r²SCAN+D3 gives a-Ge₁₁Sb₂₀Se₅₁.₁S₁₇.₉ (remark: a learned potential made the glass) a theoretical electronic gap not counting tail states of 1.820 eV.